First-principles data

We ran MACE-MPA-0 (machine-learned potential) on V_Bi⁰ (site 1 of 2) in a sheet of Bi2O2BrI (24-atom supercell, referenced to the pure elements) and found that its E_f is 3.8 eV.

We ran hybrid DFT (HSE06) on V_F⁰ (next to 1 Cs and 5 Rb) in CsRb4F5 (C2/m) (supercell of 30 atoms) and found that its calculated maximum bandgap in the neighbourhood of the Fermi energy is 5.876 eV, its calculated occupied-unoccupied gap is 0.691 eV, its total spin moment ms of the cell is 1 μ_B and its maximum spin magnetic moment on a single atom is 0.024 μ_B.

When the MgLa2Co2 (010) surface (Immm) (11.4 Å thick film) is calculated with hybrid DFT (HSE06), the calculated electronic band gap is 0.0 eV.

When Hf_Ti in Ti3Se4 (P63/m) (sublattice concentration 1/12) is calculated with HISS (remark: doubtful: the average over energy may be far from the value at the Fermi level itself, and can even change the other way), the DOS near EF (about ±0.4 eV) is 0.316 states/eV per atom.

We ran hybrid DFT (HSE06) on a film, in (110) orientation, of HfPtNiIn (about 9 Å thick, with gallium in place of the outermost indium) and found that its work function φ is 4.2 eV.

We ran DFT (r2SCAN) on EuIrSn2 (Cmcm) and found that its mean atomic volume is 23 Å³/atom.

We ran N12 on Hg_In in delafossite silver indium oxide (sublattice concentration 1/7) and found that its energy of substitution is 4.3 eV.

We ran MS-B86bl on the (110) surface of Hf4TiN5 (I4/m) (10.0 Å film) (remark: doubtful: it includes the strain energy of another functional's geometry) and found that its surface formation energy is 2.2 J m⁻².

When SbAs3Se8 (Cm) is calculated with DFT (r2SCAN), the CBM effective mass is 0.32 m₀.

When Y2Pt6P (R-3m) is calculated with PET-OMAD-S (machine-learned potential), the ΔEf is -1.0 eV per atom.

When S_F (next to 1 V) in Cs2VF4 (I4/mmm) (sublattice concentration 1/20) is calculated with DFT (PBEsol) (remark: not the ground state), the total spin moment ms of the cell is 14 μ_B and the maximum spin magnetic moment on a single atom is 2.227 μ_B.

When Sb substituting for Mg in Mg2PN3 (Cmc21) (1 in 16) is calculated with TM, the total spin moment ms of the cell is 0.999 μ_B and the maximum spin magnetic moment on a single atom is 0.253 μ_B.

We ran AM05 on LaPd5Ge2 (C2/m) and found that its DOS near EF (about ±0.4 eV) is 0.489 states/eV per atom.

We ran HISS on the (110) surface of GeSi2 (I41/amd) (5.5 Å film, hydrogen-capped) (remark: doubtful: the cells may differ in a second way, such as a distortion that only some of them made, so their differences needn't come from the stated change) and found that its ionization potential (IP) is 6.0 eV.

We ran DFT (r2SCAN) on a neutral Ti vacancy in Sc3TiIr4 (P4/mmm) (32-atom cell) and found that its DOS near EF (about ±0.4 eV) is 0.324 states/eV per atom.

When Al_In⁰ (next to 4 As) in In3AlAs3Sb (Pm) (supercell of 32 atoms) is calculated with evGW@r²SCAN, the calculated maximum bandgap in the neighbourhood of the Fermi energy is 0.505 eV and the calculated occupied-unoccupied gap is 0.505 eV.

Experimentally, undoped RbCl (rocksalt, Fm-3m) has a band gap of 8.2 eV (80 K, direct, Γ15(3/2)-Γ1 interband threshold, optical absorption). We ran DFT (PBEsol) on S_Cl (site 2 of 2) in rubidium chloride (RbCl) (R3m) (25% S doping) and found that its calculated maximum bandgap in the neighbourhood of the Fermi energy is 3.103 eV and its calculated occupied-unoccupied gap is 0.000 eV.

When the Heusler HfNi2Al (110) surface (8.5 Å thick film) is calculated with TM (remark: doubtful: it includes the strain energy of another functional's geometry), the surface formation energy is 2.2 J m⁻².

We ran DFT (PBEsol) on HfZr2AlN (Cmcm) and found that its DOS near EF (about ±0.4 eV) is 0.579 states/eV per atom, its modulus of rigidity (Hill average) is 95.31 GPa, its E_Hill is 235.8 GPa, its highest zone-center phonon frequency of the computed cell is 539.2 cm-1, its mixing energy relative to Hf3AlN and Zr3AlN in the Cmcm structure is 1.299 meV/atom and its νH is 0.237.

We ran hybrid DFT (HSE06) on Pb_Ag in silver indium diselenide (AgInSe2) (R-3m) (sublattice concentration 1/7) (remark: doubtful: it includes the strain energy of another functional's geometry) and found that its energy of substitution is -0.8 eV.

We ran HSEsol on Ca4Zn3Cu3Al2 (Pm) and found that its DOS near EF (about ±0.4 eV) is 0.373 states/eV per atom.

When WRh3 (Pmmn) is calculated with DFT (PBEsol) (remark: without LO-TO splitting), the highest Γ-point phonon frequency is 254 cm-1.

We ran DFT (PBEsol) on NbVCo2 (P4/mmm) (remark: doubtful) and found that its total magnetic moment per atom is 0.2 Bohr magnetons per atom.

We ran DFT (PBEsol) on Ga2AlAsTe2S (Cm) and found that its bulk modulus B0 is 36 GPa.